Computed values

[the study of adsorption in HSE06 (starting from r²SCAN's structures)] stannite Cu2CdSnS4 (I-42m, No. 121), (001) facet, slab: large: S adsorption energy (HSE06) = 1.34 eV
[DFT-r2SCAN] Al1 Ge11 Ta18 (C2, No. 5): ΔHf = -0.33 eV per atom
[r²SCAN+rVV10] Be1 S4 Zn3 (R3m, No. 160), (11-20) facet: CBM depth below vacuum (semi-local functional) = 3.06 eV, semi-local DFT ionization potential (IP) = 6.23 eV
[DFT-r2SCAN] Mo11RuSi24 (P1): ΔHf = -0.41 eV per atom